{"formula": "Sr6Sb3O2", "sg": "I4/mmm", "xc": "MACE-MPA-0 (machine-learned potential)", "minimum optical phonon frequency ω_min at the Γ point (imaginary modes negative) [cm⁻¹]": 42.00}
{"formula": "BaPd6Si4", "sg": "P-6m2", "case": "neutral native silicon interstitial (Si(i)), periodic cell with 33 atoms", "xc": "r2SCAN meta-GGA", "maximum host-atom displacement Δr_max [Å]": 1.284}
{"formula": "Sc5In2AlN8", "sg": "C222", "case": "neutral aluminum on the indium site (Al(In)), periodic cell with 48 atoms", "xc": "r2SCAN meta-GGA", "calculated largest eigenvalue gap in the neighborhood of the Fermi level [eV]": 1.448, "calculated occupied-unoccupied gap [eV]": 1.448}
{"formula": "RhCo2", "sg": "P4/nmm", "xc": "r2SCAN meta-GGA", "DOS within ~0.2 eV of E_F [states/eV per atom]": 1.086, "spin polarisation of the electronic states near the Fermi level [%]": -40.59, "highest spin moment of any atom [Bohr magnetons]": 2.000}
{"formula": "RhNi4", "sg": "I4/mmm", "case": "(101) facet, 10.0 Å thick", "xc": "r²SCAN+rVV10", "magnetization M [Bohr magnetons per atom]": 0.83}
{"formula": "MgMn2O8", "sg": "P-3m1", "case": "sheet, 3 layers", "xc": "r²SCAN+D3(BJ)", "remark": "doubtful", "electron band mass [m0]": 3.82}
{"formula": "Mo2GaB", "sg": "P63/mmc", "xc": "DFT (PBEsol)", "bulk modulus K [GPa]": 208}
{"formula": "niobium(IV) selenide", "sg": "P63/mmc", "case": "sulfur incorporated on the selenium sublattice (S(Se)) (site 2 of 2), substituted fraction x = 1/32", "xc": "r2SCAN meta-GGA", "remark": "doubtful: the cells may differ in a second way, such as a distortion that only some of them made, so their differences needn't come from the stated change", "DOS within ~0.4 eV of E_F [states/eV per atom]": 0.569}